DFT results

ScFeCr<sub>2</sub>O<sub>6</sub> (scandium iron chromium oxide) (R3, No. 146); BLYP (remark: not the ground state); maximum local spin moment: 3.707 Bohr magnetons